Computed values

Q: What does DFT-r2SCAN give for HfSi2 (space group P6222)?
A: The volume-specific absorption cross-section σ_abs/V of a small sphere in H₂O (400–700 nm) is 10 μm²/μm³ and the volume-specific absorption cross-section σ_abs/V of a small sphere in H₂O (700–1350 nm) is 5.9 μm²/μm³.

Q: What does DFT-r2SCAN give for SrCo₂Ga intermetallic (space group P6₃/mmc)?
A: The mean Bader charge on strontium atoms is 1.33 e, the mean Bader charge on cobalt atoms is -0.50 e and the mean Bader charge on gallium atoms is -0.33 e.

Q: What does DFT-r2SCAN give for Y₈P₃NSe₃ (space group R3̄m)?
A: The yttrium 4d occupation number per atom is 1.9, the occupied Y 4d band centre relative to EF is -2.94 eV, the phosphorus 3p occupation number per atom is 3.9, the occupied P 3p band centre relative to EF is -3.31 eV, the nitrogen 2p occupation number per atom is 4.2 and the occupied N 2p band centre relative to EF is -3.69 eV.

Task: estimate the r²SCAN+rVV10 result for lithium barium cerium selenide (Li₂Ba₂CeSe₅) (space group C2/m).
Answer: energy above hull (E_hull) 0.0 meV/atom, cohesion energy 4.53 eV per atom and density 5.03 g/cm3

Task: estimate the DFT-r2SCAN result for Ti3Ni4Bi4 (space group I-42m).
Answer: energy above hull (E_hull) 0.0 meV/atom, cohesion energy 4.11 eV per atom, density 9.36 g/cm3 and ΔHf (incl. SOC) -0.263 eV per atom

Task: estimate the r²SCAN+rVV10 result for barium strontium indium nitride (BaSr₂InN) (space group P4/mmm).
Answer: minimum Sr–N interatomic distance 2.62 Å, minimum Ba–N interatomic distance 2.81 Å and minimum Ba–In interatomic distance 3.71 Å

Q: What does DFT-r2SCAN give for Tl3CeF7 (space group Cm)?
A: The cerium electric field gradient (Vzz) is 2.56 ×10²¹ V/m² and the Ce quadrupolar asymmetry parameter ηQ is 0.67.

Q: What does r²SCAN+rVV10 give for Y₄BiAs₂Te (space group P2/m)?
A: The unscreened free-carrier plasma energy ħω_p is 3.45 eV, the lowest of the three principal unscreened plasma energies is 3.18 eV, the energy of the lowest plasmon mode is 15.84 eV, the absorptance averaged over the solar spectrum in the opaque limit is 64 %, the VLT (10 nm film) is 45 % and the hyperbolic bandwidth is 0.00 eV.

Task: estimate the DFT-r2SCAN result for HfTi₃CN₃ (space group Pm3̄m).
Answer: reflectivity (450 nm) 23 %, reflectivity (550 nm) 32 %, reflectivity (633 nm) 55 % and reflectivity (650 nm) 59 %

Q: What does DFT-r2SCAN give for Hf₃Zn₇Al₂ intermetallic (space group R3̄m)?
A: The shear modulus of elasticity is 74.1 GPa, the Young modulus is 184 GPa, the Poisson coefficient is 0.24, the density is 9.17 g/cm3, the bulk modulus is 118 GPa and the A^U is 0.04.

Q: What does DFT-r2SCAN give for BaMgPtGa₂ intermetallic (space group Imm2)?
A: The g(EF) is 0.41 per eV per atom.

Q: What does DFT-r2SCAN give for LaRh₃GeB (space group Cmcm)?
A: The germanium 4s occupation number per atom is 1.4, the occupied Ge 4s band centre relative to EF is -9.40 eV, the germanium 4p occupation number per atom is 2.7, the occupied Ge 4p band centre relative to EF is -3.59 eV, the boron 2p occupation number per atom is 2.3 and the occupied B 2p band centre relative to EF is -4.61 eV.

Q: What does r²SCAN+rVV10 give for CuScSb₂S₅ (space group Cmc2₁)?
A: The ΔHf is -0.8 eV per atom.

Q: What does DFT-r2SCAN give for Ta6Mn7 (space group R-3m)?
A: The largest magnetic moment from the spin density integrated over an atomic sphere is 2.67 μB.

Q: What does DFT-r2SCAN give for Mg₆RuZn₁₂ intermetallic (space group R3̄)?
A: The ⟨V_Bader⟩(Mg) is 6.3 Å^3, the ⟨V_Bader⟩(Ru) is 26.7 Å^3 and the ⟨V_Bader⟩(Zn) is 20.7 Å^3.

Task: estimate the DFT-r2SCAN result for HfBe intermetallic (space group Cmcm).
Answer: normalized volume derivative of the magnetic moment, (V/M)(dM/dV) -6.86 and bulk modulus 120 GPa

Q: What does DFT-r2SCAN give for Ca₃Mg₃Zn₂ intermetallic (space group P6̄2m)?
A: The g(EF) is 0.70 per eV per atom.

Q: What does DFT-r2SCAN give for CaRhIrAs2 (space group I-4m2)?
A: The Ca 3d partial density of states at the Fermi level per eV per Ca atom is 0.32, the Rh 4d partial density of states at the Fermi level per eV per Rh atom is 0.36, the Ir 5d partial density of states at the Fermi level per eV per Ir atom is 0.36, the As 4s partial density of states at the Fermi level per eV per As atom is 0.035 and the As 4p partial density of states at the Fermi level per eV per As atom is 0.28.

Q: What does r²SCAN+rVV10 shifted to the HSE06 gap give for plumbous oxide (space group Aem2)?
A: The photon energy at which the direct absorption coefficient reaches 1 μm⁻¹ is 2.81 eV, the theoretical absorption threshold measured from the band-gap energy is 0.25 eV, the photon energy at which the direct absorption coefficient reaches 10 μm⁻¹ is 3.14 eV, the direct-transition absorption coefficient α(589 nm) is 0.00 per μm and the ideal PCE at 0.5 μm absorber thickness (direct transitions only) is 6.2 %.

Q: What does DFT-r2SCAN give for Sc₄Ir₂Al intermetallic (space group R3̄m)?
A: The ΔHf is -0.8 eV per atom.

Q: What does DFT-r2SCAN give for europium silver antimonide (EuAg₄Sb₂) (space group R3̄m)?
A: The reflectivity (450 nm) is 44 %, the reflectivity (550 nm) is 48 %, the reflectivity (633 nm) is 50 % and the reflectivity (650 nm) is 50 %.

Q: What does r²SCAN+rVV10 give for KAgTeCl₆ (space group P312)?
A: The mean atomic volume is 30 A^3/atom.

Q: What does DFT-r2SCAN give for ZnGa2O4 (space group Imma)?
A: The zinc electric field gradient (Vzz) is 2.04 ×10²¹ V/m², the Zn quadrupolar asymmetry parameter ηQ is 0.98, the modulus of the zinc nuclear quadrupole coupling e²Qq/h is 6.01 MHz and the highest Zn NQR frequency is 1.60 MHz.

Q: What does DFT-HSE06 give for Ca₅V₃O₁₂Cl (space group P6₃/m)?
A: The theoretical Eg (direct) is 5.42 eV and the theoretical Eg^SOC is 5.39 eV.

Task: estimate the DFT-r2SCAN result for calcium platinum boride (CaPt₆B₂) (space group P6/mmm).
Answer: D(EF) with spin-orbit interaction 0.28 per eV per atom and atomisation energy per atom including spin-orbit effects 5.64 eV per atom

Task: estimate the DFT-r2SCAN result for Ca₂Sc₄P₃O₂ (space group I4/mmm).
Answer: plasma frequency ωp 2.71 eV, r.m.s. Fermi speed 3.64 ×10⁵ m/s, ρλ 26.1 ×10⁻¹⁶ Ω m², min. plasma freq. 0.87 eV, maximum plasma energy ħω_p 3.27 eV and ρλ product along the best axis 18.1 ×10⁻¹⁶ Ω m²

Task: estimate the DFT-r2SCAN result for Mg₅Pt₆Cu intermetallic (space group Immm).
Answer: reflectivity (450 nm) 55 %, reflectivity (550 nm) 60 %, reflectivity (633 nm) 62 % and reflectivity (650 nm) 62 %

Task: estimate the DFT-r2SCAN result for lithium copper fluoride (Li₂CuF₅) (space group C2/c).
Answer: copper 3d occupation number per atom 8.7, barycentre of the filled part of the Cu 3d band referenced to the valence band edge Ev -3.35 eV, fluorine 2p occupation number per atom 5.7 and barycentre of the filled part of the F 2p band referenced to the valence band edge Ev -2.04 eV

Task: estimate the DFT-r2SCAN result for Sc3TiCo8 (space group R3m).
Answer: mean atomic volume 13 A^3/atom

Q: What does DFT-r2SCAN give for SrCaGe (space group P-62m)?
A: The bulk modulus is 36.3 GPa.

Task: estimate the DFT-r2SCAN result for LiLu2OsO6 (space group P21/c).
Answer: net magnetization 0.0 μB per atom

Q: What does r²SCAN shifted to the HSE06 gap give for sodium cerium vanadium oxide (NaCeVO₅) (space group C2/c)?
A: The long-wavelength limit of the optical refractive index n∞ is 1.96, the optical dielectric constant is 3.84, the refractive index at a wavelength of 589 nm is 2.02, the Δn (long-wavelength limit) is 0.156, the birefringence value (Δn) at λ = 589 nm is 0.174 and the Abbe coefficient is 22.